Calculated properties

* amorphous SiO2 with 4.1×10¹⁴ OH/cm², reaction [C4H9O3P]H* + Ru(EtCp)(dmpd) → [C4H9O3P]Ru(EtCp)* + Hdmpd (Ru(EtCp)(dmpd) = (2,4-dimethylpentadienyl)(ethylcyclopentadienyl)ruthenium) at a full inhibitor layer of butylphosphonic acid (bound by BuPO3H2 + OH* → PC4H10O3* + H2O; 3.4 per nm²), 1.45 nm² surface unit cell, gas-phase pressure of 10 Pa: transition-state theory on HSE06-D3(BJ)//r²SCAN+rVV10 (remark: not checked against measurements; a higher saddle may lie on the way; an unconfirmed saddle; one patch of a glass that a learned potential made; the product can fall back, so it assumes a further step that takes 1 s; the separated products may be too high; the slab has a lower form; with estimated vibrations) log10 of the net rate per site in s⁻¹, ignoring competing reactions (150 °C) -12.5, log10 of the net rate per site in s⁻¹, ignoring competing reactions (250 °C) -11.4, log10 of the net rate per site in s⁻¹, ignoring competing reactions (350 °C) -9.7